DFT results

| Crystal | Space group | Functional | Result |
|---|---|---|---|
| manganese iron germanide (Mn2FeGe3) | Cmmm | r2SCAN | largest local moment 2.44 Bohr magnetons; magnetisation μ0M 0.81 T; absolute DOS spin polarization at EF 6 %; energy gain of the FM state over the most stable alternative spin configuration 8 meV per magnetic atom |
| CaY2S2F4 | I4/mmm | r2SCAN | E_f -3.65 eV atom⁻¹ |